Calculated properties

the reaction (Cp)* → cyclo[CCHCHCHCH]* + H* on Si-terminated hexagonal MoSi2(10-11)
functional: harmonic transition-state theory on r2SCAN+rVV10//rev-vdW-DF2
remark: the same calculation in rev-vdW-DF2 missed its lab check on barriers
log10(kf/s⁻¹) at 200 °C: 0.6
log10(kf/s⁻¹) at 300 °C: 2.6
log10(kf/s⁻¹) at 400 °C: 4.1
300 °C reverse rate constant per site at unit coverages, log10(k/s⁻¹): -3.7

CH2C(ads) → CHC(ads) + H(ads) on Al/Cu-terminated θ-CuAl2(101)
functional: harmonic transition-state theory on rev-vdW-DF2
remark: this method missed its lab check on barriers; the surface itself rearranges
log10(kf/s⁻¹) at 200 °C: 2.7
log10(kf/s⁻¹) at 300 °C: 4.5
log10(kf/s⁻¹) at 400 °C: 5.8

Al(C2H5)2(acac)* → Al(C2H5)2* + acac* over the Al-terminated Ni2Al3(10-11) slab, acac: acetylacetonate
functional: harmonic transition-state theory on RPBE//rev-vdW-DF2
remark: no saddle was found on the path
log10(kf/s⁻¹) at 200 °C: 4.8
log10(kf/s⁻¹) at 300 °C: 6.6
log10(kf/s⁻¹) at 400 °C: 7.8
300 °C reverse rate constant per site at unit coverages, log10(k/s⁻¹): 8.9
base-10 logarithm of the reactive sticking coefficient at 300 °C: -6.8

the reaction (CH3)3CNH* → CH3C(CH3)NH* + CH3* on Hf/N-terminated HfN(100)
functional: harmonic transition-state theory on rev-vdW-DF2
remark: this method missed its lab check on barriers
log10(kf/s⁻¹) at 200 °C: -0.9
log10(kf/s⁻¹) at 300 °C: 1.6
log10(kf/s⁻¹) at 400 °C: 3.3
300 °C reverse rate constant per site at unit coverages, log10(k/s⁻¹): -0.3

CHCHCCHC* → CHCCHC* + CH* on the Si-terminated HfSi(210) surface (b < c < a)
functional: harmonic transition-state theory on RPBE//rev-vdW-DF2
log10(kf/s⁻¹) at 200 °C: -3.3
log10(kf/s⁻¹) at 300 °C: -0.3
log10(kf/s⁻¹) at 400 °C: 1.8
300 °C reverse rate constant per site at unit coverages, log10(k/s⁻¹): 4.6

reaction TiCp2(NH)* → TiCp(NH)* + (Cp)* on N/Ti-terminated TiN(100)
functional: harmonic transition-state theory on rev-vdW-DF2
remark: this method missed its lab check on barriers
log10(kf/s⁻¹) at 200 °C: 10.2
log10(kf/s⁻¹) at 300 °C: 10.8
log10(kf/s⁻¹) at 400 °C: 11.2
300 °C reverse rate constant per site at unit coverages, log10(k/s⁻¹): 11.3

Ti(CH2)* → Ti* + CH2* step on silicon/titanium-terminated Ti5Si3(0001)
functional: harmonic transition-state theory on optB88-vdW//rev-vdW-DF2
remark: the same calculation in rev-vdW-DF2 missed its lab check on barriers; the program warned about an electronic state; the saddle has no imaginary mode on a rigid slab
log10(kf/s⁻¹) at 200 °C: 12.4
log10(kf/s⁻¹) at 300 °C: 12.4
log10(kf/s⁻¹) at 400 °C: 12.5
300 °C reverse rate constant per site at unit coverages, log10(k/s⁻¹): 9.7

surface reaction AlClF2* → AlF2* + Cl* on aluminum-terminated D023-ZrAl3(110)
functional: harmonic transition-state theory on RPBE//rev-vdW-DF2
log10(kf/s⁻¹) at 200 °C: 10.1
log10(kf/s⁻¹) at 300 °C: 10.6
log10(kf/s⁻¹) at 400 °C: 11.0
300 °C reverse rate constant per site at unit coverages, log10(k/s⁻¹): 11.0
base-10 logarithm of the reactive sticking coefficient at 300 °C: 0.0

the reaction CCHCHCCHC* → CCHCHC* + CHC* on Al/Ru-terminated RuAl(110)
functional: harmonic transition-state theory on optB88-vdW//rev-vdW-DF2
remark: the same calculation in rev-vdW-DF2 missed its lab check on barriers
log10(kf/s⁻¹) at 200 °C: 2.2
log10(kf/s⁻¹) at 300 °C: 4.2
log10(kf/s⁻¹) at 400 °C: 5.6
300 °C reverse rate constant per site at unit coverages, log10(k/s⁻¹): 2.6

reaction IrCl(CO)3* + H* → Ir(CO)3* + HCl* on Si-terminated IrSi(011) (axes b < a < c) precovered with 10.2 H per nm², 1.57 nm² of surface per periodic cell
functional: harmonic transition-state theory on r2SCAN+rVV10//rev-vdW-DF2
remark: the same calculation in rev-vdW-DF2 missed its lab check on clean surfaces' barriers; the layer rearranges into a higher form than its reference, and a lower one may exist; only an estimate, as no saddle converged; may be too fast, as any rise to the separated fragments isn't counted
log₁₀(k1/s⁻¹), forward step, per site with θ = 1 for each adsorbed reactant, T = 200 °C: -3.2
log₁₀(k1/s⁻¹), forward step, per site with θ = 1 for each adsorbed reactant, T = 300 °C: -0.3
log₁₀(k1/s⁻¹), forward step, per site with θ = 1 for each adsorbed reactant, T = 400 °C: 1.7

elementary step Mo(NH3)P(PF3)* → MoP(PF3)* + NH3* on the Mo/N termination of β-Mo2N(001)
functional: harmonic transition-state theory on optB88-vdW//rev-vdW-DF2
remark: the same calculation in rev-vdW-DF2 missed its lab check on barriers
log10(kf/s⁻¹) at 200 °C: 6.7
log10(kf/s⁻¹) at 300 °C: 8.0
log10(kf/s⁻¹) at 400 °C: 8.8

reaction Rh(EtCp)(chd)* → Rh(chd)* + (EtCp)* on Rh(111) precovered with 7.6 CO per nm², 1.57 nm² cell, chd: 1,3-cyclohexadiene
functional: harmonic transition-state theory on RPBE//rev-vdW-DF2
remark: a lower path may have been missed; DFT didn't follow the whole path; may be too fast, as any rise to the separated fragments isn't counted; the reactant is unbound in this method, so this means little
log10(kf/s⁻¹) at 200 °C: 5.5
log10(kf/s⁻¹) at 300 °C: 6.6
log10(kf/s⁻¹) at 400 °C: 7.4

reaction Ru(cymene)(chd)* → Ru(cymene)* + chd* on Ru(0001) precovered with 5.7 NH per nm², 1.59 nm² cell, chd: 1,3-cyclohexadiene, cymene: p-cymene
functional: harmonic transition-state theory on optB88-vdW//rev-vdW-DF2
remark: the same calculation in rev-vdW-DF2 missed its lab check on clean surfaces' barriers; the barrier may be too high, as the path starts above the reactants' lowest state; may be too fast, as any rise to the separated fragments isn't counted
log10(kf/s⁻¹) at 200 °C: -13.5
log10(kf/s⁻¹) at 300 °C: -9.0
log10(kf/s⁻¹) at 400 °C: -5.8
log₁₀ of the reaction probability per gas-surface collision at 300 °C, without blocking by the layer: -15.2

the reaction SiClN(C(CH3)(NCH(CH3)2))(CH(CH3)2)* → SiN(C(CH3)(NCH(CH3)2))(CH(CH3)2)* + Cl* on Ni/Si-terminated NiSi(010) (axes b < a < c)
functional: harmonic transition-state theory on optB88-vdW//rev-vdW-DF2
remark: the same calculation in rev-vdW-DF2 missed its lab check on barriers
log10(kf/s⁻¹) at 200 °C: 6.9
log10(kf/s⁻¹) at 300 °C: 7.9
log10(kf/s⁻¹) at 400 °C: 8.6

surface step SiH3Cl* → SiH2Cl* + H* on the Ni termination of δ-Ni2Si(100) (cell axes b < a < c) covered beforehand with 2.9 PF3 per nm², 1.05 nm² of surface per periodic cell
functional: harmonic transition-state theory on rev-vdW-DF2
remark: this method missed its lab check on clean surfaces' barriers; an adsorbed state may be short-lived; it may split as it lands
log10(kf/s⁻¹) at 200 °C: 13.0
log10(kf/s⁻¹) at 300 °C: 13.1
log10(kf/s⁻¹) at 400 °C: 13.1

reaction H2O2* → 2 OH* on Ir(111) precovered with 1.9 hfac per nm², 1.61 nm² cell, hfac: hexafluoroacetylacetonate
functional: harmonic transition-state theory on RPBE//rev-vdW-DF2
remark: an adsorbed state may be short-lived; the saddle has no imaginary mode on a rigid slab; the saddle is mainly another motion than the bond's breaking; the reactant is unbound in this method, so this means little
log10(kf/s⁻¹) at 200 °C: 11.7
log10(kf/s⁻¹) at 300 °C: 11.8
log10(kf/s⁻¹) at 400 °C: 11.9